r²SCAN+rVV10 run on Ni2CdPb (space group Fm-3m) finished: net magnetic moment = 0.00 μB per atom
r2SCAN run on CoPtSi (space group Pnma) finished: density = 12.53 g/cm³, energy above competing phases = 77 meV/atom, cohesive energy = 5.49 eV/atom, states at Fermi level = 0.37 per eV per atom
r2SCAN run on Ti4VMoC3N3 (space group P63/mmc) finished: density = 5.96 g/cm³, energy above competing phases = 36 meV/atom, cohesive energy = 6.77 eV/atom, states at Fermi level = 0.38 per eV per atom
r²SCAN+U run on Ni5Fe6TiO16 (space group P2/m) finished: bulk modulus = 197 GPa
HSE06 run on Na2AgSiO4 (space group P4/nmm) finished: formation energy = -1.68 eV per atom
r²SCAN+rVV10 run on Al3Si4Sb3 (space group Pc) finished: density = 3.58 g/cm³, energy above competing phases = 51 meV/atom, cohesive energy = 3.98 eV/atom
r²SCAN+rVV10 run on NiFe2Se3 (space group R-3c) finished: density = 6.58 g/cm³, energy above competing phases = 102 meV/atom, cohesive energy = 4.07 eV/atom, states at Fermi level = 0.31 per eV per atom
r2SCAN run on SrCoSb2S5 (space group P21) finished: net magnetic moment = 0.00 μB per atom
r²SCAN+rVV10 run on NbSeO4F (space group Pmm2) finished: formation energy = -1.97 eV per atom
DD-r²SCANH with spin-orbit coupling run on KTlBr4 (space group Pnna) finished: theoretical band gap = 3.77 eV
r2SCAN run on SrBr2 (space group Pbca) finished: relative energy of the rutile form = 30 meV per atom
r2SCAN run on Mn2Co4SbAs (space group P4/mmm) finished: formation energy = -0.17 eV per atom
r2SCAN run on Mg2Ta2O5 (space group Im-3m) finished: volume = 10.8 Å³ per atom
r²SCAN+U+rVV10 run on SnVF4 (space group C2/m) finished: volume = 16.2 Å³ per atom
HSEsol run on LiAlSnSe4 (space group I-4) finished: net magnetic moment = 0.00 μB per atom
r²SCAN+U run on NiPd2O5 (space group P-3) (remark: the magnetic order is undecided) finished: net magnetic moment = 0.00 μB per atom
r²SCAN+rVV10 run on IrZn2Sb (space group P63cm) finished: density = 10.65 g/cm³, energy above competing phases = 228 meV/atom, cohesive energy = 3.53 eV/atom, states at Fermi level = 0.34 per eV per atom
r²SCAN+rVV10 run on Au2RuSe3 (space group P21) finished: net magnetic moment = 0.00 μB per atom
r2SCAN run on Sr2Fe2Rh3B4 (space group Fmmm) finished: net magnetic moment = 0.24 μB per atom
r²SCAN+U+rVV10 run on Rb2VI4Cl2 (space group C2/m) finished: volume = 35.0 Å³ per atom
r2SCAN run on CoPd5Pb2Bi2Se4 (space group P2/m) finished: volume = 21.3 Å³ per atom
r²SCAN+rVV10 run on CuVO2 (space group R-3m) finished: shear modulus = 58 GPa, Young's modulus = 157 GPa
r2SCAN run on TcNiSi2 (space group P21), (100) surface, no spin finished: surface energy = 1.57 J/m²
r²SCAN+U+rVV10 run on Cu3Cr2F17 (space group P-1) finished: volume = 11.9 Å³ per atom